Crystal & Symmetry & System & Method & Net magnetic moment [μB/atom] \\
\hline
monoclinic Pt$_{5}$Ni$_{7}$ & P2, #3 & - & DFT (r2SCAN) & 0.60 \\
monoclinic MnPt$_{2}$Se$_{6}$ & C2/m, #12 & AFM, alternating (110) planes & r2SCAN+rVV10 & 0.00 \\